{"formula": "rutile tin dioxide", "sg": "P42/mnm", "case": "oxygen vacancy defect, charge +1, spin 1/2, about C2v symmetry, nucleus: Sn with 6 O at 2.05 to 2.08 Å, 3.78 Å from the atom with the most spin, mean of 2 alike", "xc": "HSE06", "remark": "the isotropic part lacks core polarization", "smallest-magnitude principal value of the ¹¹⁹Sn hyperfine tensor [MHz]": -174, "¹¹⁹Sn HFC tensor principal value (second largest in magnitude) [MHz]": -174, "largest-magnitude ¹¹⁹Sn A-tensor principal component [MHz]": -174}
{"formula": "diamond cubic Si", "sg": "Fd-3m", "case": "Ga on Si's site next to Sn on Si's site, charge 0, spin 1/2, about C3v symmetry, nucleus: Sn with 3 Si at 2.53 Å and 1 Ga at 2.66 Å, part of the defect and with the most spin", "xc": "HSE06", "remark": "probably depends on the cell's size; the isotropic part lacks core polarization", "smallest-magnitude principal value of the ¹¹⁹Sn hyperfine tensor [MHz]": 56.6, "¹¹⁹Sn HFC tensor principal value (second largest in magnitude) [MHz]": 56.6, "largest-magnitude ¹¹⁹Sn A-tensor principal component [MHz]": -614}